First-principles data

1. W2ReV3P6 (No. 162): r²SCAN volume per atom 13.7 Å3/atom